First-principles data

AuTaCl7 [P1]
functional: r2SCAN+D4
net magnetic moment: 0.00 μB per atom

Zr5Al3B [P6_3/mcm], no spin
functional: r2SCAN
formation energy: -0.52 eV per atom

PdPt2S3 [P4_2/mmc]
functional: HSEsol
formation energy: -0.62 eV per atom

LiGeI3 [Cm]
functional: HSE06
calculated least direct gap: 3.20 eV

ZrNiAl2 [Cmcm]
functional: r2SCAN
density: 5.41 g/cm³
energy above competing phases: 6 meV/atom
cohesive energy: 5.05 eV/atom
states at Fermi level: 0.36 per eV per atom

cuprous telluride (Cu2Te) [Fm-3m]
functional: r2SCAN
calculated band gap: 0.28 eV
measured: Cu2Te (phase not stated): optical gap = 1.04 eV (approximate, optical)

Ag2CrO2 [P-3m1]
functional: r2SCAN+rVV10
net magnetic moment: 0.56 μB per atom

double perovskite LiBa2OsO6
functional: r2SCAN
energy given off on taking up CO2: 1.23 eV per molecule
mass that the first step takes up as CO2: 18.1 %

MgCuP [Pnma]
functional: r2SCAN
density: 4.48 g/cm³
energy above competing phases: -13 meV/atom
cohesive energy: 3.51 eV/atom

GdRh5H4 [P1]
functional: r2SCAN
largest atomic moment: 6.91 μB
magnetisation: 0.73 T
size of the spin polarisation at Fermi level: 0.0 %
lead of parallel spins over the best other order: 0.0 meV per magnetic atom

RbClO4 [Cmcm]
functional: r2SCAN
net magnetic moment: 0.00 μB per atom

LaTaO4 [C2/c]
functional: r2SCAN
bulk modulus: 137 GPa

Zn2SiS4 [I-4]
functional: r2SCANh
net magnetic moment: 0.00 μB per atom

LaScSbF [I4/mmm]
functional: r2SCAN+rVV10
formation energy: -2.22 eV per atom

Cs2RhF5 [P4/mmm]
functional: r2SCAN+rVV10
formation energy: -2.52 eV per atom

tetragonal silver monoxide
functional: PBE
bulk modulus: 68 GPa